Simulation summary

Compound, Space group, Theory, Energy of formation [eV/atom]
Sc2VON2, P-3m1, DFT (r2SCAN), -2.3
Li4Ni3Pd3Nb2O16, Cm, r2SCAN+U, -1.7
Sn2Ge2Sb5, P-3m1, r2SCAN+rVV10, 0.0
ZrOSe, Pnma, r2SCAN+rVV10, -2.6